Calculated properties

When InGaS3 [Cc] is calculated with PBEsol (remark: doubtful: the cell and its end members may not have kept one structure), the enthalpy of mixing ΔH_mix from the Cc end members Ga2S3 and In2S3 is 15.19 meV/atom.
When the Rb2CuVS4(010) surface [Fddd] (13.2-Å-thick slab) is calculated with r2SCAN, the surface formation energy is 0.29 J/m².
When a neutral vanadium vacancy (Vac_V) (next to 3 Cr, 7 Mn and 4 V) in V4Cr2Mn3 [P-3m1] (36-atom cell, chemical potentials of the pure elements) is calculated with PBEsol, the formation energy E_f is 3.25 eV.
We ran LDA on CuCoNiO4 [Imma] and found that its calculated highest occupied to lowest unoccupied eigenvalue gap is 0.030 eV.
When zincblende MgTe is calculated with GW (G0W0@r2SCAN), the calculated widest DOS gap near the Fermi level EF is 3.848 eV and the calculated highest occupied to lowest unoccupied eigenvalue gap is 3.848 eV. As measured, MgTe (F-43m) has a band gap of 3.4 eV (zincblende, direct, low temperature).
We ran LDA on Cu4Al3 [R3] and found that its electronic DOS in a window of about ±0.4 eV centered on the Fermi energy is 0.271 states/eV per atom.
We ran rVV10 on PbMn2Br6 [C2/m] and found that its Voigt–Reuss–Hill shear modulus is 8.66 GPa, its Young's modulus E in the Hill approximation is 22.89 GPa, its maximum site-projected spin moment is 4.517 μ_B and its Poisson's ratio from the Hill-averaged bulk and shear moduli is 0.321.
When a neutral N vacancy (site 3 of 6) in Sc2GaAl3N6 [P3m1] (48-atom cell) is calculated with r2SCAN, the calculated widest DOS gap near the Fermi level EF is 1.000 eV and the calculated highest occupied to lowest unoccupied eigenvalue gap is 0.000 eV.
When neutral tin on the strontium site (SnSr) in SrSnSeTe [Pmm2] (32-atom cell, chemical potentials of the pure elements) is calculated with r2SCAN+rVV10, the formation energy E_f is 3.84 eV.
We ran r2SCAN on a neutral thallium vacancy (VTl) in Tl2CdGeSe4 [I-42m] (32-atom cell, chemical potentials of the pure elements) and found that its formation energy E_f is 1.49 eV.
We ran r2SCAN on a substitutional fluorine impurity at the nitrogen site (FN) (next to 4 Hf and 2 Zr) in Hf3ZrN2 [C2/m] (site fraction 1/12) and found that its electronic DOS in a window of about ±0.4 eV centered on the Fermi energy is 0.578 states/eV per atom.
We ran MACE-MPA-0 (machine-learned potential) on W2PtAl3 [R-3m] and found that its C44 is 77.98 GPa, its Poisson's ratio from the Hill-averaged bulk and shear moduli is 0.394, its polycrystalline longitudinal elastic wave velocity vl is 5.377 km s⁻¹, its speed of sound (shear waves, polycrystal) is 2.247 km s⁻¹ and its Debye temperature from elastic wave velocities is 311.3 K.